Calculated properties

## surface of dried amorphous SiO2, with exposed Si atoms under strain and 1.4 free OH per square nanometre, C atom (in C3H6O; bonded to 3 H and C; 0.2 Å above the adsorbate-free surface's top heavy atom) of reacted acetone (inserted into a surface Si-O bond), θ = 0.69 nm⁻²
r2SCAN+rVV10 results
remark: one small patch, and a learned potential made the glass; the surface is metastable, as it has a lower form; other products may be lower
C-H bond distance: 1.09 angstrom
d(C–C): 1.51 angstrom

## clean Mo(110), C atom (bonded to H and 2 C, and to 2 Mo of the surface) of intact adsorbed aniline, θ = 0.89 nm⁻²
r2SCAN+rVV10 results
C-H bond distance: 1.10 angstrom
d(C–C): 1.46 angstrom
distance from C to the nearest surface Mo atom: 2.48 angstrom
length of the longest bond from carbon to surface molybdenum: 2.54 angstrom
height above the topmost non-hydrogen atom of the adsorbate-free surface: 2.0 angstrom

## hydroxylated α-Al2O3(0001) termination with 15.3 μ-OH/nm², C atom (bonded to H, O and 2 C; one of 4 alike) of intact adsorbed Hf(OiPr)4, θ = 0.73 nm⁻²
r2SCAN+rVV10 results
C-H bond distance: 1.10 angstrom
C-O bond distance: 1.42 angstrom
d(C–C): 1.52 angstrom
height above the topmost non-hydrogen atom of the adsorbate-free surface: 3.0 angstrom

## bare a-InGaZnO4 surface, C atom (bonded to 2 H and C, and to Ga of the surface) of intact adsorbed C2H4, θ = 0.86 nm⁻²
r2SCAN+rVV10 results
remark: one small patch, and a learned potential made the glass; a bond of the surface opens
C-H bond distance: 1.09 angstrom
d(C–C): 1.53 angstrom
adsorbate–surface C–Ga bond length: 1.95 angstrom
height above the topmost non-hydrogen atom of the adsorbate-free surface: 0.1 angstrom